DFT results

| formula | symmetry | method | formation energy per atom [eV/atom] |
|---|---|---|---|
| ordered CuSn1.5Si0.5N2 | P2_1, no. 4 | r2SCAN+rVV10 | -0.20 |
| Fe10Ni7O24 | C2/m, no. 12 | r2SCAN+U | -1.43 |